At the r2SCAN with independent particles and HSE06's gap level, ordered In0.75Ga0.25Sb (space group I-42m) shows a spread in the absorption edge across light polarizations of 0.03 eV, an IPA optical dielectric constant of 13.16, a photovoltaic efficiency limit for an absorber thickness of 500 nm of 20.4 % and an optical absorption coefficient α at 589 nm of 20.08 per μm.